First-principles data

Calculations on HfZr3N2(010) [Amm2] (slab thickness = 15.2 Å) with r2SCAN+SOC (remark: doubtful: it includes the strain energy of another functional's geometry) yield a γ_surf of 2.23 J/m².
With MACE-MPA-0 (machine-learned potential), we obtain for PBr5(010) [Pbcm] (slab thickness = 8.8 Å) a γ_surf of 0.03 J/m².
With r2SCAN, we obtain for ZrTa3Al2C2(11-20) [P3m1] (slab thickness = 7.8 Å) a γ_surf of 2.69 J/m².
With r2SCAN+rVV10+SOC, we obtain for In2Ga3PAs4(100) [Imm2] (slab thickness = 8.2 Å) (remark: doubtful: it includes the strain energy of another functional's geometry) a γ_surf of 0.77 J/m².
Calculations on Hf2ZnC(001) [Cmcm] (slab thickness = 8.9 Å) with PBEsol yield a γ_surf of 1.93 J/m².
With HISS, we obtain for FeCoHfSi2(100) [I-4m2] (slab thickness = 5.6 Å) (remark: doubtful: it includes the strain energy of another functional's geometry) a γ_surf of 3.09 J/m².
With MACE-MPA-0 (machine-learned potential), we obtain for the (100) surface of Ba2Sr6Ca [C2/m] (18.7 Å film) a γ_surf of 0.33 J/m².
Calculations on Sc5Ru4In(101) [P4/mmm] (slab thickness = 6.3 Å) with r2SCAN yield a γ_surf of 2.02 J/m².
Calculations on the (100) surface of BaIn2Ir4Sn4 [I-42m] (10.6 Å film) with LDA (remark: doubtful: it includes the strain energy of another functional's geometry) yield a γ_surf of 2.00 J/m².
Calculations on the (100) surface of V8Ni [I4/mmm] (17.4 Å film) with r2SCAN (remark: doubtful: the cells may be in different spin or electronic states, so their differences needn't come from the stated change) yield a γ_surf of 3.19 J/m².
Calculations on Cs2CeCl6(111) [Fm-3m] (slab thickness = 6.1 Å) with MACE-MPA-0 (machine-learned potential) yield a γ_surf of 0.05 J/m².
With LDA+SOC, we obtain for Pb2SSe(100) [Fmmm] (slab thickness = 10.6 Å) (remark: doubtful: it includes the strain energy of another functional's geometry) a γ_surf of 0.60 J/m².